amorphous InGaZnO<sub>4</sub> (a-InGaZnO<sub>4</sub>), O atom (bonded to 1 In, 1 Ga and 2 Zn at 1.92 to 2.13 Å), quenched, defect-free, sample ID 7 | HSE06 on r²SCAN geometries (remark: such values missed their lab check; a learned potential made the glass) | quadrupole coupling C_Q of ¹⁷O 1.69 MHz